[r2SCAN+rVV10] HF-adsorbed hydroxylated hexagonal La2O3(0001) (3.3 HF nm⁻², rearranged OH termination), 1.20 nm² surface cell (remark: a rebuilt layer, which a real surface needn't reach; from a provisional projection): mean ICOHP of the intact back bonds to La before the modification (surface O bonded to 1 H of the added atoms) = -2.49 eV, mean ICOHP of the intact back bonds to La after the modification (surface O bonded to 1 H of the added atoms) = -1.72 eV